With r²SCAN+rVV10//rev-vdW-DF2, we obtain for the reaction Mo((CH3)3CN)2Cl2(g) + 1/2 O2(g) → Mo(s) + 2 CH3C(CH3)NH(g) + 1/2 C2H4(g) + CO(g) + 2 HCl(g) (remark: this method missed its lab check, putting depositions too far uphill) an electronic contribution to the reaction energy of 2.72 eV, a reaction Gibbs energy at 200 °C with all gaseous species at partial pressures of 1 bar of -0.66 eV, a reaction Gibbs energy at 300 °C with all gaseous species at partial pressures of 1 bar of -1.28 eV and a reaction Gibbs energy at 400 °C with all gaseous species at partial pressures of 1 bar of -1.90 eV.

Calculations on the reaction Ru(acac)3(g) + 3/4 (CH3)3CNH2(g) → Ru(s) + 57/8 C2H4(g) + 3 CO2(g) + 3/4 HCN(g) (acac: acetylacetonate) with rev-vdW-DF2 (remark: this method missed its lab check, putting depositions too far uphill) yield an electronic contribution to the reaction energy of 6.12 eV, a reaction Gibbs energy at 200 °C with all gaseous species at partial pressures of 1 bar of -1.40 eV, a reaction Gibbs energy at 300 °C with all gaseous species at partial pressures of 1 bar of -2.81 eV and a reaction Gibbs energy at 400 °C with all gaseous species at partial pressures of 1 bar of -4.21 eV.

Calculations on the reaction RhCp(CO)2(g) + 5 (CH3)2NNH2(g) → Rh(s) + 5 CH3NCH2(g) + 5 HCN(g) + 2 CO(g) + 15/2 H2(g) with optB88-vdW//rev-vdW-DF2 (remark: this method missed its lab check, putting depositions too far uphill) yield an electronic contribution to the reaction energy of 9.13 eV, a reaction Gibbs energy at 200 °C with all gaseous species at partial pressures of 1 bar of -2.59 eV, a reaction Gibbs energy at 300 °C with all gaseous species at partial pressures of 1 bar of -4.55 eV and a reaction Gibbs energy at 400 °C with all gaseous species at partial pressures of 1 bar of -6.52 eV.

Calculations on the reaction Ir(MeCp)(chd)(g) + 9/2 CH3CH(CH3)OH(g) → Ir(s) + 9/2 CH3C(CH3)O(g) + 6 C2H4(g) (chd: 1,3-cyclohexadiene) with RPBE//rev-vdW-DF2 (remark: this method missed its lab check, putting depositions too far uphill) yield an electronic contribution to the reaction energy of 2.18 eV, a reaction Gibbs energy at 200 °C with all gaseous species at partial pressures of 1 bar of -2.91 eV, a reaction Gibbs energy at 300 °C with all gaseous species at partial pressures of 1 bar of -3.84 eV and a reaction Gibbs energy at 400 °C with all gaseous species at partial pressures of 1 bar of -4.76 eV.